rhombohedral BiLuO3 (R3c); r²SCAN; theoretical density 9.408 g/cm³; nearest-neighbor distance averaged over all atoms 2.180 Å; a 5.955 Å; lattice parameter c 14.89 Å; average nearest-neighbor distance at the 6-coordinate Lu site 2.231 Å